Computed values

crystal  space group  case  method  remark  lowest optical phonon at the zone centre (negative if imaginary) [cm⁻¹]
Ba2IrZnO6  Fm-3m  -1% biaxial strain in the (001) plane  DFT-r2SCAN  not the ground state  109.9